At the HSEsol level, Ag3AlSn4Sr2 in P-4m2 shows a mean density of states in a window of roughly ±0.4 eV centred on E_F of 0.224 states/eV per atom.
According to GGA-PBEsol, Cu8Li5Zn in C2/m has a bulk modulus of 84 GPa.
According to LDA, P(Sb) in AsGa4N2Sb in P-4m2 (1 in 4) (remark: doubtful: it includes the strain energy of another functional's geometry) has an energy of substitution of -1.03 eV.
According to r²SCAN, a neutral Au-on-Nb antisite (next to 14 Nb) in Nb5Au2 in I4/mmm (35-atom cell, Au-rich) has a ΔE_f of 0.00 eV.
According to BLYP, a (0 0 1) slab of AuCuPd3 in C2/c (6.7 Å film) has a mean density of states in a window of roughly ±0.2 eV centred on E_F of 1.256 states/eV per atom.
According to LDA, Mo2S6Ti in Cm has a mean density of states in a window of roughly ±0.4 eV centred on E_F of 0.404 states/eV per atom.
At the LC-ωPBE level, Si2Ge3C3 in Cm (remark: doubtful: it includes the strain energy of another functional's geometry) shows an excess enthalpy over a mechanical mixture of I-42m Si5C3 and I-42m Ge5C3 of 54.13 meV/atom.
According to r²SCAN, K(Sr) in Ba3In4Sr2 in P-3m1 (1 in 8) has an energy of substitution of 0.91 eV.
At the r2SCAN+SOC level, a neutral N vacancy (site 1 of 3) in Hf5ZrN5 in C2/m (33-atom cell, from the pure elements) (remark: doubtful: it includes the strain energy of another functional's geometry) shows a ΔE_f of 3.68 eV.
At the GGA-PBEsol level, a thin (110)-oriented layer of Pb3Se4Sn (about 12 Å thick ({100} on the underlying cubic axes), with Ge for the outermost Sn) shows a calculated E_gap of 0.80 eV.
According to GGA-PBEsol, Cr(Cu) in chalcopyrite copper aluminium ditelluride (1 in 8) has a total spin magnetic moment of the cell of 4.999 Bohr magnetons and a maximum local spin moment of 3.883 Bohr magnetons.
At the r2SCAN+rVV10 level, the (100) surface of LuAu3 in Pmmn (9.8 Å film) shows an E_vac − E_F of 4.34 eV.
According to HSE, CoFeMn2 in Cm has a mean density of states in a window of roughly ±0.4 eV centred on E_F of 0.845 states/eV per atom.
According to r²SCAN, a (1 0 0) slab of Mg3O4Zn in P4/nmm (7.5 Å film) has a calculated smallest direct gap of 1.496 eV.
According to HSE, Sc substituting for Pt (site 3 of 3) in Pt3Al in P4/mbm (1 in 24) has a mean density of states in a window of roughly ±0.4 eV centred on E_F of 0.340 states/eV per atom.
According to r²SCAN, CoInIrSc in F-43m has a mean density of states in a window of roughly ±0.4 eV centred on E_F of 0.390 states/eV per atom.